Calculated properties

Formula & System & Method & Remark & Initial-state C 1s binding-energy shift from the perfect crystal (mean over 2 atoms 2.0 Å from the defect's centre, the lower in value of 2 sorts there) [eV] & Initial-state C 1s binding-energy shift from the perfect crystal (mean over 2 atoms 2.0 Å from the defect's centre, the higher in value of 2 sorts there) [eV] \\
\hline
4H-SiC & Pt incorporated on the Si sublattice ($\mathrm{Pt_{Si}}$), 4H polytype, charge +2, on the Si site with 4 C at 1.89 to 1.90 Å & r²SCAN & such values missed their lab check & 2.22 & 2.29 \\